Computed values

## A15 Mo3Ga, at the r2SCAN equilibrium geometry
HSE06 + Boltzmann transport with a constant relaxation time results
remark: the same calculation in r2SCAN missed its lab check on Hall coefficients for a constant mean free path
ordinary weak-field Hall coefficient at 295 K (negative if electron-like): -1.11 ×10⁻¹⁰ m³/C

## gas-phase abstraction Cu(iPr-amd) + OH → Cu(CH3CH(CH2)NC(CH3)NCH(CH3)CH3) + H2O, iPr-amd: N,N'-diisopropylacetamidinate
ωB97M-V//ωB97X-D3(BJ) results
remark: this method missed its lab check on transition metals' reaction enthalpies
reaction enthalpy at 298 K: -91.8 kJ/mol
Gibbs energy of reaction at 100 °C and 1 bar: -89.9 kJ/mol
Gibbs energy of reaction at 200 °C and 1 bar: -89.5 kJ/mol
Gibbs energy of reaction at 300 °C and 1 bar: -89.2 kJ/mol
Gibbs energy of reaction at 400 °C and 1 bar: -89.0 kJ/mol

## the gas-phase reaction SnMe(OMe)3 → Sn(OMe)3 + Me
ωB97M-V//PBE0-D3(BJ) results
bond dissociation enthalpy at 298 K: 287.1 kJ/mol
Gibbs energy of reaction at 298 K and 1 bar: 238 kJ/mol
Gibbs energy of reaction at 500 K and 1 bar: 204 kJ/mol
Gibbs energy of reaction at 700 K and 1 bar: 171 kJ/mol

## amorphous In-Ga-Zn oxide (In:Ga:Zn = 3:1:2), O atom (bonded to 1 In, 1 Ga and 2 Zn; 2.41 Å from the defect) at interstitial H (charge -1; as H on metal; nearest metals Ga at 1.7 Å, In at 1.9 Å, Zn at 2.2 Å, Ga at 3.0 Å and In at 3.4 Å)
HSE06 on r²SCAN geometries results
remark: such values missed their lab check; a learned potential made the glass; the structure isn't a minimum in HSE06; usually not the lowest form at this charge; the sign means little, as η is near 1
quadrupole coupling C_Q of ¹⁷O: -2.45 MHz

## CH3CH2CH2C* → CH3CH2CHC* + H* on Co(0001)
harmonic transition-state theory on RPBE//rev-vdW-DF2 results
log10 of the forward rate constant in s⁻¹ (200 °C): 6.4
log10 of the forward rate constant in s⁻¹ (300 °C): 7.6
log10 of the forward rate constant in s⁻¹ (400 °C): 8.4
log10 of the backward rate constant in s⁻¹ (300 °C, per site at unit coverages): 8.1

## amorphous InGaZnO4, hydroxyl's O at an O vacancy holding two H (charge +2)
r²SCAN ΔSCF results
remark: a learned potential made the glass; some sites aren't minima in HSE06; some sites include a lasting rearrangement of the glass
scatter (1σ) of the core-level O 1s binding-energy shift (over 15 sites): 0.47 eV

## germanium (space group Fd-3m) substitutionally doped with arsenic to 8.1×10²⁰ atoms/cm³ (1.85 atomic percent), periodic charge-neutral doping, pristine r2SCAN lattice constants, SOC not included, using the L-valley conduction band edge
DFT-r2SCAN results
remark: not checked against measurements
energy of the conduction valley at Γ relative to the band edge (undoped host): -0.062 eV
energy of the conduction valley at 0.81 of the way from Γ to X relative to the band edge (undoped host): 0.346 eV
change on doping in the energy of the conduction valley at 0.81 of the way from Γ to X relative to the band edge: 0.074 eV

## Ru (0001), bare, reaction C6H13S* + H2O → HexSH + OH* at a full inhibitor layer of hexanethiol (bound by HexSH → C6H13S* + ½ H2; 5.7 per nm²), lateral cell area: 1.57 nm²
rev-vdW-DF2//r²SCAN+rVV10 results
remark: r2SCAN+rVV10 missed its lab check on layers' densities and losses; a higher saddle may lie on the way
activation barrier (from the adsorbed state): 1.32 eV
transition-state energy (relative to the separated reactants): 1.10 eV

## cleavage of the Si–Si bond in the Si cluster model Si(OH)3-SiH3 by aqueous OH⁻, no further explicit waters, etchant at 1 mol/L, associative path
PBE0-D3(BJ)/SMD//B3LYP-D4 results
remark: this method missed its lab check; in ωB97M-V/SMD it lies below a neighboring minimum, so is no barrier from that side; with so few waters the separated reactants lie too high, so the etchant seems too reactive
Gibbs energy of the second transition state relative to the separated reactants (Si-Si breaks, 25 °C): -40.0 kJ/mol

## wurtzite gallium mononitride in P6_3mc, no. 186, Ba replacing Ga
r²SCAN with HSE06 band edges results
remark: this method missed its lab check on levels
zero phonon line (electron capture at charge 0): 2.02 eV
relaxation energy (electron capture at charge 0): 0.60 eV
mean phonon energy (electron capture at charge 0): 46 meV
classical barrier to nonradiative capture (electron capture at charge 0): 0.85 eV
emission width at 300 K (electron capture at charge 0): 0.46 eV

## the gas-phase ion-pair formation e⁻ + InMe3(CO) → InMe3⁻ + CO⁺ + e⁻
PBE0-D3(BJ)//ωB97X-D3(BJ) results
remark: not checked against measurements
thermochemical threshold energy at 0 K: 13.92 eV

## gas-phase dissociation AlMe2(nPr) → AlMe(nPr) + CH3
PBE0-D3(BJ)//ωB97X-D3(BJ) results
remark: not checked against measurements
bond dissociation energy at 0 K: 3.39 eV